We ran optB88-vdW on B2 IrAl (Pm-3m) and found that its average electron speed at the Fermi level is 3.738 10⁵ m/s. When TiTaN2 (P4/mmm) is calculated with GGA-PBE, the average electron speed at the Fermi level is 8.615 10⁵ m/s. When Sn2GeC (P-4m2) is calculated with GGA-PBEsol, the average electron speed at the Fermi level is 3.891 10⁵ m/s. When ZrN (P63/mmc) is calculated with PW91 (remark: doubtful), the average electron speed at the Fermi level is 4.572 10⁵ m/s. When Te (C2/m) is calculated with revPBE, the average electron speed at the Fermi level is 5.976 10⁵ m/s. We ran r²SCAN on Au2LiRb (P4/mmm) (pressure: 2 GPa) (remark: doubtful) and found that its average electron speed at the Fermi level is 6.225 10⁵ m/s. We ran GGA-PBEsol on AlInNSb (P3m1) (remark: doubtful) and found that its average electron speed at the Fermi level is 4.355 10⁵ m/s. When AlBAsSb (R3m) is calculated with rev-vdW-DF2 (remark: doubtful), the average electron speed at the Fermi level is 8.914 10⁵ m/s. When InN (Fm-3m) (cell parameters taken from PrN) is calculated with DFT-LDA, the average electron speed at the Fermi level is 3.659 10⁵ m/s. We ran rSCAN on NbTiN2 (P4/mmm) (+1.6% (110) biaxial strain) (remark: doubtful) and found that its average electron speed at the Fermi level is 7.280 10⁵ m/s. When CuNb (P63/mmc) is calculated with DFT-LDA, the average electron speed at the Fermi level is 2.783 10⁵ m/s. We ran RPBE on In2NSb (P-4m2) and found that its average electron speed at the Fermi level is 5.149 10⁵ m/s. We ran r²SCAN on WMn2Sn (Fm-3m) and found that its average electron speed at the Fermi level is 3.013 10⁵ m/s. We ran PW91 on Heusler Co2MnSb (Fm-3m) and found that its average electron speed at the Fermi level is 5.861 10⁵ m/s and its maximum spin magnetic moment on a single atom is 3.455 Bohr magnetons. When hexagonal close-packed Pd is calculated with WC+SOC (remark: doubtful), the average electron speed at the Fermi level is 2.279 10⁵ m/s. We ran RPBE on VTaC2 (P-6m2) (remark: doubtful) and found that its average electron speed at the Fermi level is 3.459 10⁵ m/s. When L12 Ni3Ge (pressure: 4 GPa) is calculated with GGA-PBEsol, the average electron speed at the Fermi level is 1.645 10⁵ m/s. When TaWCN (P3m1) is calculated with r²SCAN+rVV10 (remark: doubtful), the average electron speed at the Fermi level is 4.501 10⁵ m/s.